Computed values

| Compound | System | Method | Remark | Result |
|---|---|---|---|---|
| a-SiO2 with an OH site density of 4.1 sites/nm² | reaction O-[C5H13O2Si]* + RuCp2 → O-Ru(C5H5)* + [C5H13O2Si]C5H5 (RuCp2 = bis(cyclopentadienyl)ruthenium) at a full inhibitor layer of trimethoxy(propyl)silane (bound by Si(nPr)(OMe)3 + H* → SiC5H13O2* + CH4O; 2.8 per nm²), less one molecule per cell,, 1.45 nm² cell | r2SCAN+rVV10 | not checked against measurements; one patch of a glass that a learned potential made; the separated products may be too high; the slab has a lower form | ΔE, separated reactants → separated products 3.44 eV |
| decomposition of the NH adsorbate to H and N adatoms on mixed Ni/Si-terminated NiSi(111) | - | harmonic transition-state theory on r2SCAN+rVV10//rev-vdW-DF2 | the same calculation in rev-vdW-DF2 missed its lab check on barriers | log10(k1/s⁻¹), forward step, T = 200 °C -2.2; log10(k1/s⁻¹), forward step, T = 300 °C 0.5; log10(k1/s⁻¹), forward step, T = 400 °C 2.4; base-10 logarithm of the per-site reverse rate constant in s⁻¹ at 300 °C and unit coverages 1.1 |
| gaseous Zn(SiH3) | name: (silyl)zinc | ωB97M-V//ωB97X-D3(BJ) | not checked against measurements | vertical ionisation energy (VIE) 7.04 eV; adiabatic ionization potential 6.80 eV; EA_v 1.00 eV; electron affinity E(optimized neutral) − E(optimized anion) 1.30 eV; anion vertical electron detachment energy (VEDE) 1.58 eV |
| gaseous Ti(NEt2)2 | name: bis(diethylamido)titanium | PBE0-D3(BJ)//ωB97X-D3(BJ) | the singlet is spin-contaminated, so the true gap is probably about twice this | singlet energy relative to the triplet (without ZPE) 0.35 eV |
| amorphous In-Ga-Zn oxide (In:Ga:Zn = 4:1:1) | In atom (neighbours O at 2.06, 2.11, 2.16, 2.16 and 2.32 Å; nearest metal In at 3.08 Å; 2.2 Å from the defect) at an O vacancy (charge +1; the missing O was bonded to 3 In and 1 Zn; nearest metals In at 2.2 Å, In at 2.3 Å, Zn at 2.6 Å, In at 2.6 Å and Ga at 3.3 Å) | LAK on r2SCAN geometries | not checked against measurements; a learned potential made the glass; it may ionize in a larger cell; the isotropic part lacks core polarization; this form is never the stable one in HSE06 | ¹¹⁵In isotropic hyperfine coupling constant 645 MHz; ¹¹⁵In hyperfine coupling tensor principal component (smallest in magnitude) 618 MHz; intermediate-magnitude principal value of the ¹¹⁵In hyperfine tensor 619 MHz; ¹¹⁵In HFCC (largest-magnitude principal component) 698 MHz |
| monoclinic HfO2(-111) hydroxylated to 2.3 bridged and 2.3 terminal OH groups/nm² | surface Hf atom (bonded to 6 O, and to S of the adsorbate; 1.6 Å below the adsorbate-free surface's top heavy atom) beside intact adsorbed thiophene, coverage 0.76 per nm² | HSE06 ΔSCF on r2SCAN+rVV10 geometries | its lab check passed, but had no case like this; its calibration, in a metal, may not carry over; less sure for a transition metal in a compound | Hf 4f7/2 XPS peak position on a binding-energy scale zeroed at the adsorbate-free surface's vacuum level and calibrated with one measured line 21.54 eV |
| a Si dangling bond (backed by three N) near the interface of Si3N4 on the polar faces of GaN | 5.1 Å into the amorphous Si3N4 from interface 2, the N face, (000-1), of GaN against Si3N4, total charge 0, reaction: Si-H + H′2 → Si-H′ + HH′ | HISS + transition-state theory with a kT/h prefactor | one path at one site in one model; a route with other bond changes is lower; not checked against measurements | log10 of the ZPE-corrected forward rate constant in s⁻¹ at 125 °C -24.1; log10 of the ZPE-corrected forward rate constant in s⁻¹ at 400 °C -8.8; log10 k_−1 (k_−1 in s⁻¹, reverse step, ZPE-corrected) at 125 °C -24.1; log10 k_−1 (k_−1 in s⁻¹, reverse step, ZPE-corrected) at 400 °C -8.8 |
| SiO2 on Si0.75Ge0.25(001) strained to Si | Si atom (bonded to 2 Si at 2.35 to 2.36 Å and 1 Ge at 2.37 Å; 2.3 Å from the defect's centre; 3.4 Å into the Si0.75Ge0.25 from the interface) at a Si vacancy (charge -1; spin moment 1 μB; 4.8 Å into the Si0.75Ge0.25 from the interface) in a stack | r2SCAN ΔSCF on HSE06 geometries | atoms' shifts narrowly missed their lab check; one small model of the interface; the alloy is an ordered stand-in; the mean of any spin-split line; includes a move of the unpaired electrons, which photoemission may not show; the frozen core made Si's shifts 12% too large in test molecules; not converged with the cell's size | Si 2p BE shift (reference: mean line position inside defect-free Si0.75Ge0.25) -0.94 eV |
| the gas-phase dissociative electron attachment e⁻ + CrMe → Cr⁻ + CH3 | - | B2GP-PLYP-D3(BJ)//ωB97X-D3(BJ) | not checked against measurements | 0 K thermochemical threshold energy 1.42 eV |
| BaTiO3 with the perovskite structure | (001) film at 0% biaxial strain, space group R3m, pseudocubic axes a ≤ b | DFT-LDA | the same calculation in PBEsol on the r2SCAN+rVV10 structure missed its lab check | electronic contribution to the permittivity along a 6.27; high-frequency dielectric constant along b 6.27; high-frequency dielectric constant along c 6.30 |
| free pair of neutral technetium and iridium atoms | lowest electronic state found, head-on collision, by centre-of-mass energy | scalar-relativistic MP2 | not checked against measurements; lacks spin-orbit coupling, which matters here | distance of closest approach at 30 eV 1.383 Å; distance of closest approach at 100 eV 1.170 Å |
| bare Ru(0001) | reaction C2H5S* + H2 → EtSH + H* at a full inhibitor layer of ethanethiol (bound by EtSH → C2H5S* + ½ H2; 6.3 per nm²), 1.57 nm² cell, gas at 10 Pa | transition-state theory on r2SCAN+rVV10 | this method missed its lab check on layers' densities and losses; a lower path may exist | Arrhenius parameter Ea for the rate constant from the adsorbed state at 250 °C 0.77 eV; log10 A (s⁻¹), reaction from the adsorbed state, 250 °C 9.9; log10 of the forward rate constant from the adsorbed state (s⁻¹) at 250 °C 2.4; log10(k_−1/s⁻¹) for the reverse step at 250 °C 8.8; log10 of the reaction probability at 250 °C -9.4 |
| bare RuAl(110) | surface Ru atom (bonded to 6 Al and 4 Ru, and to Br of the adsorbate; level with the adsorbate-free surface's top heavy atom; one of 3 alike) beside reacted SiBr4 (split into BrSi (on Ru), 2 × Br (on Al and Ru) and Br (on Ru)), coverage 1.00 per nm² | r2SCAN on r2SCAN+rVV10 geometries | other products may be lower | Ru Bader charge (ground state) -1.61 e; Bader atomic charge q(Ru) in the core-hole final state, hole charge counted -1.48 e; initial-state ΔBE(Ru 3d5/2) range across like atoms (max − min) 0.05 eV |
| Mo_Co in CoSi(100) (Co/Si-terminated, site depth 4.3 Å) | - | rev-vdW-DF2 | this method missed its lab check on pure metals; the clean slab may be magnetic | Mo-for-Co substitutional energy E_subst (reference states: pure solid Mo, pure ferromagnetic solid Co) 1.90 eV |
| HfO2 (polar orthorhombic Pca2₁) doped with Y on 6.25% of the cation sublattice and charge-balanced by vacancies on 1.56% of O sites | (001) film at -3% biaxial strain, one quasi-random Hf30Y2O63 cell | GGA-PBEsol | not checked against measurements | lattice parameter a 5.084 Å; b 4.882 Å; lattice constant c 5.179 Å |
| B2 ZrOs | r2SCAN structure | HSE | - | ρλ at constant λ 23.9 ×10⁻¹⁶ Ω m² |
| Ge(110) slab with H atoms on the remaining surface sites | gain peak (mostly the Ge-H stretch of GeH bonded to three Ge; the higher in wavenumber of 2 such) in the infrared difference spectrum (after less before, reacting groups only, field normal to the surface, 20 cm-1 line width) of the step H2S(g) → SH* + H* (at two bonded surface atoms (bare Ge and bare Ge)), 1.4 nm² cell | r2SCAN+rVV10 | the product may have lower forms | harmonic normal-mode frequency 2081 cm^-1 |
| amorphous In-Ga-Zn oxide (In:Ga:Zn = 3:1:1) | O atom (bonded to 1 In and 2 Ga; 3.72 Å from the defect) at interstitial H (charge +1; as a hydroxyl; nearest metals In at 2.6 Å, Zn at 2.7 Å, In at 2.7 Å, Ga at 2.7 Å and In at 2.8 Å) | r²SCAN | not checked against measurements; a learned potential made the glass; without the cell's charged background, about 0.2 eV higher per unit of positive charge; with the core hole its sign may differ | O 1s XPS binding energy shift (initial-state approximation) referenced to the mean of all O sites in the defect-free film -0.19 eV; initial-state ΔBE(O 1s) vs. the same atom without the defect 0.07 eV |
| [Fe(CH3O3S)(H2O)5]²⁺ complex in water | octahedral, sextet, ligand bound by 1 sulfuryl O; ligand, in any protonation state: methanesulfonate | B3LYP-D4/C-PCM with no outer waters | - | bond length from Fe to the ligand's sulfuryl O 1.923 Å; shortest Fe–OH2 bond length 2.047 Å; largest Fe–Ow bond distance 2.069 Å |
| SiH2N(CH3)2* → SiHN(CH3)2* + H* on the Si-terminated CoSi2(111) surface | - | rev-vdW-DF2 | not checked against measurements | ΔE_rxn (species adsorbed separately) 0.05 eV |
| the gas-phase reaction GeH3(NHtBu) → GeH3(NH2) + Me2C=CH2 | - | ωB97M-V//PBE0-D3(BJ) | not checked against measurements | ΔH‡ (298 K), one step 281.6 kJ mol⁻¹; Δ‡G (one step, 298 K, 1 bar) 281 kJ mol⁻¹; Δ‡G (one step, 500 K, 1 bar) 281 kJ mol⁻¹; Δ‡G (one step, 700 K, 1 bar) 281 kJ mol⁻¹ |
| SiGe (F-43m) with Ga on 3.7% of the Ge sites (8.7×10²⁰ cm⁻³) | ordered alloy, periodic array of neutral dopants, at the undoped r2SCAN lattice, no spin-orbit coupling | r²SCAN | not checked against measurements | hole Fermi energy Ev − EF of the undoped host at equal hole density in the rigid-band approximation 0.328 eV; DOS(EF) of the pristine host under equivalent rigid-band hole doping 4.3e+21 per eV per cm³ |
| gas-phase dissociative ionization e⁻ + BiMe2 → BiMe + CH3⁺ + 2 e⁻ | - | r2SCAN-D4//ωB97X-D3(BJ) | not checked against measurements | 0 K thermochemical threshold energy 11.77 eV |
| gas-phase dissociation ZnMe(NC4H8)⁻ → ZnMe + NC4H8⁻ | ligand: pyrrolidino | ωB97M-V//ωB97X-D3(BJ) | not checked against measurements; the ion is at best metastable | D(0 K) 2.12 eV |